Computed values

crystal & system & method & remark & work function [eV] \\
\hline
TaSSe & sheet, two layers, parallel, Se over Ta & PBE+D3(BJ) & doubtful & 5.72 \\